Task: estimate the HSE06 hybrid DFT result for the (100) face of K₂CsAsO₄ in I4̄2m, No. 121 (d_slab = 6.4 Å).
Answer: mean distance to the closest neighbouring atom 2.057 Å, film thickness t from the outermost nuclear positions 5.095 Å and minimum nearest-neighbour distance 1.676 Å

Q: What does r2SCAN meta-GGA give for the (100) surface of W7Ag in Cmmm (7.9 Å film)?
A: The mean distance to the closest neighbouring atom is 2.588 Å, the film thickness t from the outermost nuclear positions is 6.590 Å and the minimum nearest-neighbour distance is 2.481 Å.

Q: What does r2SCAN meta-GGA give for the (010) face of Ga₅NiSc₆ in Cmmm, No. 65 (d_slab = 20.8 Å)?
A: The mean distance to the closest neighbouring atom is 2.780 Å, the film thickness t from the outermost nuclear positions is 18.97 Å and the minimum nearest-neighbour distance is 2.475 Å.

Q: What does GGA-PBEsol give for a thin film exposing the (100) face of AuRhFe₂ (approximately 8 Å in thickness, {110}-oriented in the parent tetragonal frame, silver in place of the outermost gold)?
A: The mean distance to the closest neighbouring atom is 2.559 Å, the vertical distance between the top and bottom atoms is 6.121 Å and the dNN between a substituted site and the rest of the film is 2.718 Å.

Task: estimate the r2SCAN meta-GGA result for the (010) face of Sc₆SiSe₅ in C2/m, No. 12 (d_slab = 11.5 Å).
Answer: mean distance to the closest neighbouring atom 2.631 Å, film thickness t from the outermost nuclear positions 9.912 Å and minimum nearest-neighbour distance 2.517 Å

Q: What does r2SCAN meta-GGA give for the (110) face of Al₃Cu₂CoZrHf₂ in Amm2, No. 38 (d_slab = 3.7 Å)?
A: The mean distance to the closest neighbouring atom is 2.453 Å, the film thickness t from the outermost nuclear positions is 3.416 Å and the minimum nearest-neighbour distance is 2.398 Å.

Q: What does GGA-PBEsol give for the (001) face of Mn₃Si in Pmmn, No. 59 (d_slab = 4.2 Å) (remark: doubtful)?
A: The mean distance to the closest neighbouring atom is 2.422 Å and the minimum nearest-neighbour distance is 2.421 Å.

Q: What does r2SCAN meta-GGA give for the (110) face of IrRb₂O₂F₄ in C2/m, No. 12 (d_slab = 10.3 Å)?
A: The mean distance to the closest neighbouring atom is 2.109 Å, the film thickness t from the outermost nuclear positions is 8.505 Å and the minimum nearest-neighbour distance is 1.777 Å.

Task: estimate the r2SCAN meta-GGA result for the (101̄0) face of In₃AuNi₂Y₃ in P6̄2m, No. 189 (d_slab = 19.5 Å).
Answer: mean distance to the closest neighbouring atom 2.794 Å, film thickness t from the outermost nuclear positions 18.14 Å and minimum nearest-neighbour distance 2.640 Å

Task: estimate the GGA-PBEsol result for the (112̄0) face of NiFe₂Mn in P6̄m2, No. 187 (d_slab = 3.7 Å).
Answer: mean distance to the closest neighbouring atom 2.370 Å, film thickness t from the outermost nuclear positions 2.805 Å and minimum nearest-neighbour distance 2.334 Å

Task: estimate the GGA-PBEsol result for the (110) face of Ni₃PdPtFe₅ in P4mm, No. 99 (d_slab = 5.5 Å).
Answer: mean distance to the closest neighbouring atom 2.462 Å, film thickness t from the outermost nuclear positions 3.891 Å and minimum nearest-neighbour distance 2.375 Å

Q: What does r2SCAN meta-GGA give for the (010) face of Hf₃Fe₂Si₄ in C2/m, No. 12 (d_slab = 5.8 Å)?
A: The mean distance to the closest neighbouring atom is 2.445 Å, the film thickness t from the outermost nuclear positions is 4.234 Å and the minimum nearest-neighbour distance is 2.293 Å.

Q: What does HSE06 hybrid DFT give for the (100) face of NaRbO in P4/nmm, No. 129 (d_slab = 4.0 Å)?
A: The mean distance to the closest neighbouring atom is 2.391 Å, the film thickness t from the outermost nuclear positions is 2.869 Å and the minimum nearest-neighbour distance is 2.264 Å.

Q: What does HSE06 hybrid DFT give for the (010) face of Al₃InAsSb₃ in Cm, No. 8 (d_slab = 4.3 Å)?
A: The mean distance to the closest neighbouring atom is 2.542 Å, the film thickness t from the outermost nuclear positions is 3.014 Å and the minimum nearest-neighbour distance is 2.395 Å.

Q: What does r2SCAN+D3(BJ) give for a two-dimensional crystal of Ga₂SeS in R3m, No. 160 (thickness of 2 layers)?
A: The mean distance to the closest neighbouring atom is 2.393 Å, the vertical distance between the top and bottom atoms is 12.59 Å and the mean layer spacing is 7.921 Å.

Task: estimate the r2SCAN meta-GGA result for the (110) surface of V4CrMn in P4/mmm (6.1 Å film).
Answer: mean distance to the closest neighbouring atom 2.429 Å, film thickness t from the outermost nuclear positions 4.058 Å and minimum nearest-neighbour distance 2.355 Å

Q: What does GGA-PBEsol give for a (101) film of Pd2AgCu3 (about 8 Å thick ({310} on the underlying cubic axes), with Li for the outermost Cu)?
A: The mean distance to the closest neighbouring atom is 2.545 Å, the vertical distance between the top and bottom atoms is 7.695 Å and the dNN between a substituted site and the rest of the film is 2.520 Å.

Task: estimate the r2SCAN meta-GGA result for the (101̄0) face of Bi₂GaHf₆ in P6̄2m, No. 189 (d_slab = 19.7 Å).
Answer: mean distance to the closest neighbouring atom 2.823 Å, film thickness t from the outermost nuclear positions 17.91 Å and minimum nearest-neighbour distance 2.663 Å

Task: estimate the GGA-PBEsol result for a thin film exposing the (101̄0) face of In₂La₃Ge (≈9-Å-thick layer with the outermost In substituted by Al, indices in the ordered crystal's lattice basis).
Answer: mean distance to the closest neighbouring atom 3.012 Å, vertical distance between the top and bottom atoms 7.259 Å and dNN between a substituted site and the rest of the film 2.941 Å

Task: estimate the r2SCAN meta-GGA result for the (11-20) surface of Ba4PdCuZn2 in P-6m2 (6.7 Å film).
Answer: mean distance to the closest neighbouring atom 2.878 Å, film thickness t from the outermost nuclear positions 4.647 Å and minimum nearest-neighbour distance 2.435 Å

Q: What does r2SCAN meta-GGA give for the (010) face of AlRu₂Ce₂ in Cmce, No. 64 (d_slab = 9.9 Å)?
A: The mean distance to the closest neighbouring atom is 2.516 Å, the film thickness t from the outermost nuclear positions is 8.848 Å and the minimum nearest-neighbour distance is 2.470 Å.

Q: What does r2SCAN+D3(BJ) give for a sheet of PtPdSe4 in C2/m (2 layers)?
A: The mean distance to the closest neighbouring atom is 2.504 Å, the vertical distance between the top and bottom atoms is 7.859 Å and the mean layer spacing is 5.215 Å.

Q: What does r2SCAN meta-GGA give for the (101̄0) face of VMgN₂ in R3̄m, No. 166 (d_slab = 6.7 Å)?
A: The mean distance to the closest neighbouring atom is 1.904 Å, the film thickness t from the outermost nuclear positions is 6.828 Å and the minimum nearest-neighbour distance is 1.647 Å.

Task: estimate the GGA-PBEsol result for the (101̄1) face of Cu₂Sb₃ in R3̄c, No. 167 (d_slab = 8.4 Å).
Answer: mean distance to the closest neighbouring atom 2.533 Å, film thickness t from the outermost nuclear positions 6.688 Å and minimum nearest-neighbour distance 2.472 Å

Q: What does r2SCAN meta-GGA give for the (101) face of In₅YLa₄ in P4/mmm, No. 123 (d_slab = 11.2 Å)?
A: The mean distance to the closest neighbouring atom is 3.282 Å, the film thickness t from the outermost nuclear positions is 9.979 Å and the minimum nearest-neighbour distance is 3.167 Å.

Q: What does r2SCAN meta-GGA give for the (100) face of AgMg₅Ba₆ in Cmmm, No. 65 (d_slab = 9.0 Å)?
A: The mean distance to the closest neighbouring atom is 3.599 Å, the film thickness t from the outermost nuclear positions is 6.264 Å and the minimum nearest-neighbour distance is 3.322 Å.

Q: What does HSE06 hybrid DFT give for the (112̄0) face of Zn₄CdSeTe₄ in R3m, No. 160 (d_slab = 6.4 Å)?
A: The mean distance to the closest neighbouring atom is 2.576 Å, the film thickness t from the outermost nuclear positions is 5.101 Å and the minimum nearest-neighbour distance is 2.400 Å.

Q: What does r2SCAN meta-GGA give for the (112̄0) face of Zn₄AuHf in P6/mmm, No. 191 (d_slab = 4.3 Å)?
A: The mean distance to the closest neighbouring atom is 2.688 Å, the film thickness t from the outermost nuclear positions is 2.526 Å and the minimum nearest-neighbour distance is 2.664 Å.

Q: What does r2SCAN meta-GGA give for the (110) face of Cr₈W in I4/mmm, No. 139 (d_slab = 6.1 Å)?
A: The mean distance to the closest neighbouring atom is 2.432 Å, the film thickness t from the outermost nuclear positions is 4.087 Å and the minimum nearest-neighbour distance is 2.391 Å.

Task: estimate the HSE06 hybrid DFT result for the (110) face of Be₂SeTe in I4̄2d, No. 122 (d_slab = 5.7 Å).
Answer: mean distance to the closest neighbouring atom 2.220 Å, film thickness t from the outermost nuclear positions 4.304 Å and minimum nearest-neighbour distance 2.136 Å

Q: What does GGA-PBEsol give for the (100) face of Ni₅Co₄Fe₄ in I4/m, No. 87 (d_slab = 4.5 Å)?
A: The mean distance to the closest neighbouring atom is 2.373 Å, the film thickness t from the outermost nuclear positions is 4.030 Å and the minimum nearest-neighbour distance is 2.319 Å.

Q: What does r2SCAN meta-GGA give for the (100) face of NiRuCaSi₂ in I4̄m2, No. 119 (d_slab = 7.9 Å)?
A: The mean distance to the closest neighbouring atom is 2.439 Å, the film thickness t from the outermost nuclear positions is 6.161 Å and the minimum nearest-neighbour distance is 2.251 Å.